crystal; symmetry; functional; result
Hf2RuIr; Fm-3m; hybrid DFT (HSE06); volume per atom 17.1 Å3/atom
Co2PdSiO4; Fmm2; hybrid DFT (HSE06); maximum site-projected spin moment 2.641 μB
CuAuNiSn2; P3m1; hybrid DFT (HSE06); calculated band gap 0.00 eV
BTl3Al3Sb7; R3m; DFT (r2SCAN); "mass density 5.947 g/cm3; average nearest-neighbour interatomic distance 2.671 Å; cell length a 4.423 Å; c-axis lattice parameter 76.99 Å; mean Tl-site bond distance (CN = 4) 2.824 Å"